Computed values

Mg14NiSn (space group P-6m2), neutral carbon interstitial, 32-atom cell, chemical potentials of the pure elements by MACE-MPA-0 (machine-learned potential) (remark: doubtful: the cells may differ in a second way, such as a distortion that only some of them made, so their differences needn't come from the stated change) → defect formation energy 0.93 eV
ZrSeTe, Bi substituting for Se in a sheet, 1 in 12 by r2SCAN (remark: doubtful) → work function 5.30 eV
hexagonal LaH3O3 (space group P63/m), neutral H vacancy, 28-atom cell by HSE06 (remark: doubtful) → computed largest spacing between adjacent energy levels near the Fermi level 2.654 eV
VW2GeSi5 (space group I4mm), (110)-oriented surface, t_film = 4.5 Å by HSE06 → work function 4.49 eV
Ga4Se3S (space group C2/m), ultrathin sheet, thickness 1 layer by HSE06+D3(BJ) (remark: doubtful) → ionization potential 6.38 eV
PbSn3Se4 (space group Cmmm), S substituting for Se (next to 1 Pb and 5 Sn), 1 in 16 by r2SCAN (remark: doubtful: the cells may differ in a second way, such as a distortion that only some of them made, so their differences needn't come from the stated change) → substitution energy 0.01 eV
MnFe2Ni3 (space group Amm2) by r2SCAN → total magnetic moment per atom 1.92 μB/atom
V2Pd (space group Fd-3m) by AM05 (remark: doubtful: the average over energy may be far from the value at the Fermi level itself, and can even change the other way) → density of states within about 0.4 eV of the Fermi energy 0.978 states/eV per atom
Ta3NbMo4 (space group P4/mmm), V substituting for Nb, 1 in 4 by HSE06 → substitution energy 0.31 eV
Ni3Al2 (space group Fdd2), substitutional palladium impurity at the nickel site (site 1 of 2), substitution level 1/18 by BEEF-vdW → density of states within about 0.4 eV of the Fermi energy 0.603 states/eV per atom
Au5Cu2 (space group C2/c) by PBEsol → formation energy -0.01 eV/atom
Cs2BaSn2S4 (space group C2/m), (010)-oriented surface, t_film = 6.2 Å by r2SCAN → ionization potential 4.36 eV
Cu4Zn2Ge2S4TeSe3 (space group P1) by PBEsol → average volume per atom 20.3 Å3/atom
InAl5Sb6 (space group P3m1), substitutional germanium impurity at the indium site, substitution level 1/4 by vdW-DF2 (remark: doubtful: the moment doesn't fit the electron count, so bands are partly filled on this k-mesh) → net spin magnetisation per cell 0.555 Bohr magnetons, largest on-site spin moment 0.060 Bohr magnetons
Sc7As2Te2 (space group Imm2), neutral Sc vacancy (5-fold site), 33-atom cell, from the pure elements by HSE06 (remark: doubtful: it includes the strain energy of another functional's geometry) → defect formation energy 1.61 eV
Ni4Zn3Ga (space group Pmma) by r2SCAN → a-axis length 8.284 angstrom, cell length b 5.386 angstrom, unit cell dimension c 4.180 angstrom
PbSnS3 (space group Pnma), Al substituting for Sn, 1 in 8 by HSE06 → computed largest spacing between adjacent energy levels near the Fermi level 1.499 eV, computed HOMO-LUMO gap 0.000 eV [expt.: undoped PbSnS3 (orthorhombic, Pnma): band gap = 1.05 eV]
PtNi2Si4 (space group R-3m) by HSE06 (remark: doubtful: it includes the strain energy of another functional's geometry) → formation energy -0.52 eV/atom
PbHg4Se5 (space group Imm2), (100)-oriented surface, t_film = 8.8 Å by HSE06 → mean nearest-neighbor separation 2.634 angstrom, slab thickness d between the centres of the outermost atoms 7.085 angstrom, shortest interatomic distance d_min 2.589 angstrom
Ta2TiSiC4 (space group P3m1), substitutional tungsten impurity at the tantalum site (site 1 of 2), substitution level 1/8 by PET-OMAD-S (machine-learned potential) → substitution energy 0.99 eV
Ga3N2P (space group Imm2), (100)-oriented surface, t_film = 6.8 Å by LDA → ionization potential 5.62 eV
chromium diphosphide, (100) surface slab, ≈7 Å thick, Cr → Mo substitution at the outermost Cr sites by WC → density of states within about 0.2 eV of the Fermi energy 0.526 states/eV per atom
FeCo3 (space group P-3m1), (10-10) surface, 4.2 Å film by HSE06 → work function 4.53 eV
KCuS (space group Pnma), (001) surface, 6.2 Å film by PET-OMat-S (machine-learned potential) → γ_surf 0.19 J/m2